Simulation summary

| Compound | Space group | Case | Functional | Remark | Result |
|---|---|---|---|---|---|
| Ta8Co | I4/mmm | (110) surface, 20.3 Å film | r2SCAN+rVV10 | doubtful: it includes the strain energy of another functional's geometry | specific surface energy 2.99 J/m^2 |
| RuRh4Al5 | P4/mmm | (101) surface, 5.8 Å film | HSE | - | workfunction 3.83 eV |